Q: What does DFT-PBEsol give for cubic CoGeSi (F4̄3m)?
A: The lowest ω_opt(Γ) (< 0 if imaginary) is 240.0 cm⁻¹, the electron-phonon interaction constant lambda is 0.605 and the mean free path of electrons at 300 K is 5.860 nm.